formula; system; theory; remark; lg(r/s⁻¹) per free surface site, gas → TS, 1 Torr, 300 °C; lg(r/s⁻¹) per free surface site, gas → TS, 1 Torr, 400 °C; log10 of the surface reaction rate constant in s⁻¹, starting from the adsorbed state, at 100 °C; log10 of the surface reaction rate constant in s⁻¹, starting from the adsorbed state, at 200 °C; log10 of the surface reaction rate constant in s⁻¹, starting from the adsorbed state, at 300 °C; log10 of the surface reaction rate constant in s⁻¹, starting from the adsorbed state, at 400 °C
SiO2(101) surface (α-cristobalite) bearing 4.9 OH/nm² as single silanols; "reaction O-Co(iPr-amd)* + H2S → O-Co(SH)* + HiPr-amd (co-reactant's ligand exchange; following O-H* + Co(iPr-amd)2 → O-Co(iPr-amd)* + HiPr-amd; the grafted Co is bonded to one O and one OH of the surface; iPr-amd = N,N'-diisopropylacetamidinato), A = 1.63 nm² per surface cell"; transition-state theory on HSE06-D3(BJ)//r2SCAN+rVV10; "r2SCAN+rVV10 missed its lab check on barriers; the products lie above the transition state; the reference surface isn't in its lowest form; the reference surface relaxed to a lower form"; 4.8; 4.3; 10.6; 10.8; 11.0; 11.1